DFT (r2SCAN) gives SrMg5Ni2 (space group Immm) an ε$_2$^inter(3 eV) of 5.8 and an ε$_2$^inter(5 eV) of 2.5.
DFT (r2SCAN) gives orthorhombic VCo$_6$Ga$_5$ (space group Cmmm, no. 65) a V/N of 11.7 A^3/atom.
r2SCAN+rVV10 shifted to the HSE06 gap predicts that tetragonal rhenium nitride tetrachloride (space group I4, no. 79) has a zero-frequency electronic refractive index of 2.49, a high-frequency relative permittivity of 6.19, a refractive index at a wavelength of 589 nm of 3.97, a double refraction at long wavelengths of 0.346, a 589 nm birefringence of 2.071 and a direct optical absorption onset E$_{onset}$ at 1 μm⁻¹ of 2.09 eV.
DFT (r2SCAN) gives orthorhombic Ce$_2$Ru$_2$In$_3$ (space group Pnma, no. 62) a net magnetic moment μ of 0.00 μB per atom.
DFT (r2SCAN) gives monoclinic Ti$_4$GeSb$_7$ (space group Pm, no. 6) an avg. Bader charge (Ti) of 1.27 e, an avg. Bader charge (Ge) of -0.54 e and an avg. Bader charge (Sb) of -0.65 e.
DFT (r2SCAN) gives tetragonal Ca$_2$InSi$_2$ (space group P4/mbm, no. 127) an avg. Bader charge (Ca) of 1.34 e, an avg. Bader charge (In) of -0.33 e and an avg. Bader charge (Si) of -1.17 e.
DFT (r2SCAN) predicts that orthorhombic ScTa$_3$Ru$_4$ (space group Pmmm, no. 47) has an ε$_2$^inter(0.5 eV) of 66, an ε$_2$^inter(0.75 eV) of 33, an ε$_2$^inter(1 eV) of 25, an ε$_2$^inter(1.25 eV) of 19, an ε$_2$^inter(1.5 eV) of 17 and an ε$_2$^inter(2 eV) of 20.
r2SCAN+rVV10 shifted to the HSE06 gap gives monoclinic Tl$_2$Cr$_2$GeSe$_6$ (space group C2/m, no. 12) a zero-frequency electronic refractive index of 3.46, a high-frequency relative permittivity of 12.0, a refractive index at a wavelength of 589 nm of 3.95, a double refraction at long wavelengths of 0.147, a 589 nm birefringence of 0.295 and a direct optical absorption onset E$_{onset}$ at 1 μm⁻¹ of 0.93 eV.
DFT (r2SCAN) predicts that tetragonal BaLa$_2$Ag$_3$ (space group P4/mmm, no. 123) has a (ρλ)_max (worst transport axis) of 22.3 ×10⁻¹⁶ Ω m².
r2SCAN+rVV10 predicts that monoclinic Rb$_2$USb$_2$S$_6$ (space group C2/m, no. 12) has a V/N of 29.6 A^3/atom.
DFT (r2SCAN) predicts that orthorhombic BaPt$_2$Zn$_3$ (space group Cmcm, no. 63) has a V/N of 19.8 A^3/atom.
r2SCAN+rVV10 gives monoclinic CrTe$_5$ (space group P2/m, no. 10) a Cr 3d projected DOS at the Fermi level (states/eV per Cr atom) of 0.14, a Te 5s projected DOS at the Fermi level (states/eV per Te atom) of 0.014 and a Te 5p projected DOS at the Fermi level (states/eV per Te atom) of 0.22.
DFT (r2SCAN) predicts that orthorhombic SrAuIn$_2$ (space group Cmcm, no. 63) has a plasma frequency of 4.07 eV, a Fermi velocity v$_F$ (rms) of 7.27 ×10⁵ m/s, an electrical resistivity times electron MFP of 23.4 ×10⁻¹⁶ Ω m², a plasma frequency along the direction where it is lowest of 3.77 eV, a largest intraband plasma frequency of 4.61 eV and a ρλ product along the best axis of 18.1 ×10⁻¹⁶ Ω m².
r2SCAN+U+rVV10 gives monoclinic RbCuFe$_2$Br$_8$ (space group C2/m, no. 12) a ΔE$_f$ of -0.81 eV/atom.
DFT (r2SCAN) gives AcScRuO6 (space group P312) a V/N of 14.4 A^3/atom.
DFT (r2SCAN) predicts that tetragonal MoFe$_3$Pt$_{12}$ (space group P4/mmm, no. 123) has a first-neighbor distance r(Fe–Pt) of 2.70 Å, a first-neighbor distance r(Mo–Pt) of 2.75 Å and a first-neighbor distance r(Pt–Pt) of 2.75 Å.